Task: estimate the r2SCAN result for LaMg2Au4Zn (space group R-3m) (remark: metallic, and in good metals electrons carry most of the heat).
Answer: bulk over shear modulus 3.57, longitudinal sound speed 3.33 km/s, transverse sound speed 1.50 km/s, mean sound speed 1.69 km/s, Debye temperature 185 K and minimum lattice thermal conductivity 0.48 W/(m K)

Q: What does r2SCAN give for Y3Mg3PtCuZn (space group P-6, No. 174) (remark: metallic, and in good metals electrons carry most of the heat)?
A: The bulk over shear modulus is 2.45, the longitudinal sound speed is 4.27 km/s, the transverse sound speed is 2.20 km/s, the mean sound speed is 2.46 km/s, the Debye temperature is 262 K and the minimum lattice thermal conductivity is 0.62 W/(m K).